1. Ge1 K1 Te3(001) slab (P-1, #2), slab thickness = 13.0 Å: DFT-LDA ionization potential (IP) 4.1 eV
2. Co1 Cu1 O3 (R-3, #148), neutral Co$_{\mathrm{Cu}}$ center, supercell size: 40 atoms: DFT (PBEsol) electronic density of states near the Fermi level (within about 0.4 eV) 0.787 states/eV per atom, spin polarization near the Fermi level -4.47 %, net spin magnetic moment per cell 1.984 Bohr magnetons, largest local magnetic moment (spin contribution) 0.414 Bohr magnetons
3. V8Mo4Cr (C2/m), (110) surface, 7.6 Å film: optPBE-vdW electronic density of states near the Fermi level (within about 0.2 eV) 1.239 states/eV per atom
4. Ti2V2GeSi (P4mm), Nb substituting for V, 1 in 8: r2SCAN meta-GGA electronic density of states near the Fermi level (within about 0.4 eV) 0.553 states/eV per atom
5. Co1 In4 (R-3m, #166): HSE06 hybrid DFT electronic density of states near the Fermi level (within about 0.4 eV) 0.336 states/eV per atom
6. Ta2Pt4Ni3 (C2/m): EAM (force field) modulus of rigidity (Hill average) 52.10 GPa, isotropic Young's modulus in the Voigt–Reuss–Hill (VRH) scheme 144.2 GPa, Poisson's ratio (Voigt–Reuss–Hill average) 0.384, isotropic aggregate V$_P$ 3.989 km/s, polycrystalline shear wave velocity 1.733 km/s, Debye temperature from elastic constants 241.7 K
7. O2 Si1 (P1, #1), N$_{\mathrm{O}}$ center (site 7 of 8), 1 out of 16: optB88-vdW net spin magnetic moment per cell 1 Bohr magnetons, largest local magnetic moment (spin contribution) 0.819 Bohr magnetons
8. Cu1 P1 Pt1 S2 (Cmc2$_1$, #36), neutral Va$_{\mathrm{S}}$ center (next to 2 Cu and 2 Pt), supercell size: 30 atoms: HSE12 computed largest spacing between adjacent energy levels near the Fermi level 0.515 eV, computed HOMO-LUMO gap 0.515 eV
9. GeO2 (Pnma), (100) surface, 9.7 Å film: HSE12 ionization potential (IP) 8.5 eV
10. B1 F1 K1 O4 P1 (Cc, #9), neutral Va$_{\mathrm{P}}$ center, 48-atom supercell, elemental reference states: r2SCAN+D4 (remark: doubtful: it includes the strain energy of another functional's geometry) energy of formation 12.3 eV
11. N1 Sc2 (R-3m, #166): SOGGA (remark: doubtful: it includes the strain energy of another functional's geometry) formation enthalpy -1.4 eV per atom
12. Sc3 Se2 Te2(001) slab (C2/m, #12), slab thickness = 13.6 Å: r2SCAN meta-GGA vacuum work function 4.3 eV
13. Cu4 Sc3 Y1 (P4/mmm, #123), Ta$_{\mathrm{Sc}}$ center (site 3 of 3), 1 out of 12: PET-OMat-S (machine-learned potential) substitutional energy 1.3 eV
14. Cd3 S4 Zn1 (Pm, #6), neutral S$_{\mathrm{i}}$ center, supercell size: 32 atoms: optB88-vdW computed largest spacing between adjacent energy levels near the Fermi level 0.597 eV, computed HOMO-LUMO gap 0.597 eV
15. Co6 Ir1 Pt1 (Pmmm, #47), neutral Co$_{\mathrm{Ir}}$ center, supercell size: 32 atoms: DFT (PBEsol) electronic density of states near the Fermi level (within about 0.4 eV) 1.248 states/eV per atom, spin polarization near the Fermi level -41.10 %, net spin magnetic moment per cell 43.91 Bohr magnetons, largest local magnetic moment (spin contribution) 1.773 Bohr magnetons
16. Ca1 In2 Pd4, (100) thin film, roughly 8 angstroms thick, using the ordered phase's crystallographic axes, outermost indium atoms replaced by lead: DFT-LDA vacuum work function 4.3 eV